Calculated properties

r2SCAN+rVV10 with HSE06 band edges run on Te(10-10) (P3121)/TiO2(100) (P42/mnm) stack finished: valence band offset ΔE_v (positive if lower in the substrate) = 3.07 eV, conduction band offset ΔE_c (positive if lower in the substrate) = 0.10 eV
dielectric-dependent PBE0 run on film of Al0.6Y0.4O1.5 on Si (remark: a learned potential made the glass; this method failed its lab check) finished: computed insulator band gap = 6.635 eV
r2SCAN with HSE06 band edges run on HfO2 covered by largely disordered LuTc, interfacial oxygen 2 nm⁻² (remark: a learned potential made the glass; doubtful) finished: Φ_Bp = 4.579 eV
r2SCAN+rVV10 run on Pmmn CrSBr(001) on Pa-3 MgSe2(100) finished: work of separation = 0.22 J m⁻², minimum atom–atom distance between film and substrate = 3.46 Å, potential step due to the interface dipole = -0.19 eV
r²SCAN run on Bi in Cu at 600 K finished: grain boundary segregation free energy = -1.044 eV, E_seg,min = -1.522 eV, misfit volume ΔV = 16.299 Å3
r2SCAN+rVV10 run on HfSi2(010) (Cmcm) on top of MgGeAs2(001) (I-42d) finished: minimum atom–atom distance between film and substrate = 2.34 Å
r²SCAN run on Ta5Si3 on Si(001), with segregated Sr finished: interfacial energy σ = 1.23 J m⁻²
r2SCAN+rVV10 with HSE06 band edges run on Pd4S(110) (P-421c) on a Si3N4(10-10) (P63/m) substrate (remark: this method failed a lab check: a barrier's change between two metals on one substrate) finished: Φ_Bn = 3.85 eV, Φ_Bp = 1.94 eV
r2SCAN+rVV10 run on Co(111) (Fm-3m) on top of SnSe2(0001) (P-3m1) (remark: this method failed a lab check: work of separation) finished: work of separation = 1.90 J m⁻²
r2SCAN+rVV10 run on TaO2(100) (P42/mnm) on top of RuO2(100) (P42/mnm) finished: work of separation = 3.58 J m⁻², minimum atom–atom distance between film and substrate = 1.81 Å, contact potential = -0.87 eV
r2SCAN+rVV10 with HSE06 band edges run on Pm-3n W(110) on Pm-3m Ca3SnO(110) (remark: this method failed a lab check: a barrier's change between two metals on one substrate) finished: Φ_Bn = 0.34 eV, Φ_Bp = -0.10 eV
r2SCAN with HSE06 band edges run on NbS contact to α-Ga2O3(0001) (remark: this method failed its lab check) finished: Φ_Bn = 1.20 eV, Φ_Bp = 3.42 eV